First-principles data

r²SCAN gives cubic BiGa₂₇As₂₆ [F4̄3m] a density of 5.39 g/cc, a decomposition energy (negative if stable) of 10 meV/atom and a cohesive energy (E_coh) of 3.27 eV atom⁻¹. r²SCAN gives LiSc2Re [Fm-3m] a density of 6.63 g/cc, a cohesive energy (E_coh) of 4.27 eV atom⁻¹ and a N(EF) of 0.564 per eV per atom.